- low-density a-InGaZnO4 model with ρ = 4.75 g·cm⁻³, O atom (bonded to 2 Ga and 2 Zn at 1.91 to 2.10 Å), defect-free, quenched sample 5: HSE06 on r2SCAN geometries (remark: such values missed their lab check; a learned potential made the glass) oxygen-17 quadrupolar coupling C_Q -3.07 MHz
- amorphous In-Ga-Zn oxide (In:Ga:Zn = 4:2:3), O atom (bonded to 2 In and 1 Ga at 1.82 to 2.13 Å), defect-free, quenched sample 1: r2SCAN with semicore states (remark: such values missed their lab check; a learned potential made the glass) oxygen-17 quadrupolar coupling C_Q 4.91 MHz